Computed values

LDA predicts that Sc$_{2}$Ni$_{2}$SnS in R3m, No. 160 (+2% biaxial strain in the (0001) plane) (remark: doubtful) has a mean density of states in a window of roughly ±0.2 eV centred on E$_{F}$ of 0.129 states/eV per atom.

HSE06 predicts that KEuHfNbO$_{6}$ in F$\bar{4}$3m, No. 216 has a theoretical energy band gap of 1.57 eV.

GGA-PBEsol gives La2FeTiS6 in Fm-3m (remark: doubtful) a mean density of states in a window of roughly ±0.2 eV centred on E$_{F}$ of 0.246 states/eV per atom.

r²SCAN gives a 2D sheet of NbSTe (on the lattice of PtSTe) a mean density of states in a window of roughly ±0.2 eV centred on E$_{F}$ of 1.175 states/eV per atom.

PBE+U gives Eu$_{3}$PdNiAg in P2$_{1}$/m, No. 11 a maximum local spin moment of 6.770 μB.

GGA-PBE predicts that W4Ag in Fmmm (+2.4% biaxial strain in the (001) plane, other dimensions held) has an average nearest-neighbour interatomic distance of 2.752 Å, a minimum distance from Ag to its nearest neighbors of 2.810 Å and a longest Ag–neighbour distance in the first coordination sphere of 3.354 Å.

PET-MAD-S 1.6 (machine-learned potential) predicts that ordered Ge$_{0.25}$Si$_{0.75}$O$_{2}$ in C2/m, No. 12 (-1% biaxial strain in the (010) plane) has an average volume per atom of 8.0 Å³/atom.

PBE0 gives ordered Ga$_{0.5}$Al$_{0.5}$P$_{0.25}$Sb$_{0.75}$ in Pm, No. 6 (+2.25% biaxial strain in the (001) plane, other dimensions held) a theoretical direct band gap of 0.955 eV.

HSE06@PBE predicts that La3YAl4O12 in Im-3m (at 3 GPa) has a theoretical energy band gap of 5.08 eV.

WC gives Hg$_{2}$Zn$_{5}$S$_{6}$Se in R3m, No. 160 (-0.75% biaxial strain in the (0001) plane) an energy relative to the unstrained structure of 0.867 meV/atom and a mean in-plane stress σ$_{∥}$ (positive = tensile) of -0.884 GPa.

GGA-PBE predicts that rutile (titanium(IV) oxide) (at 5 GPa) has a unit cell dimension a of 4.602 Å, a unit cell dimension c of 2.955 Å, a mass per unit volume of 4.237 g cm⁻³, an average nearest-neighbour interatomic distance of 1.952 Å, a minimum distance from O to its nearest neighbors of 1.952 Å and a longest O–neighbour distance in the first coordination sphere of 1.980 Å. Measurements on TiO2 (rutile, P42/mnm) at ambient pressure find a = 4.593, c = 2.961 Å and a density of 4.26 g/cm³ (white pigment).

PET-OMAD-S (machine-learned potential) predicts that a 2D sheet of MoReSe$_{4}$ has a heat of formation of -0.44 eV/atom.

MACE-MPA-0 (machine-learned potential) gives BiMnO2S in P4mm (remark: doubtful: it relaxed to a cell whose proportions differ from the given one's by over 8%) a wavenumber of the lowest-lying optical phonon at the Brillouin zone centre (negative if imaginary) of 77.61 1/cm.

GGA-PBEsol predicts that potassium chromium disulfide in R$\bar{3}$m, No. 166 has an elastic tensor component C$_{44}$ of 36.89 GPa, a maximum local spin moment of 2.706 μB, a Poisson's ratio (Voigt–Reuss–Hill average) of 0.248, a polycrystalline P-wave velocity of 5.834 km s⁻¹, a polycrystalline transverse sound velocity of 3.376 km s⁻¹ and a θ$_{D}$^el of 413.6 K. Experiment gives KCrS2 (R-3m) an ordered moment of 3.04 μB (for Cr, powder neutron diffraction).

r²SCAN gives ordered CaHf$_{0.5}$Zr$_{0.5}$O$_{3}$ in Fm$\bar{3}$m, No. 225 (at 3 GPa) a theoretical energy band gap of 4.09 eV.

PBE+U predicts that GeVCO5 in P31 has a maximum local spin moment of 2.720 μB.